1. K4ZnAsP (R3m): DFT-PBEsol mixing enthalpy with respect to R-3m K<sub>4</sub>ZnAs<sub>2</sub> and R-3m K<sub>4</sub>ZnP<sub>2</sub> 1.000 meV per atom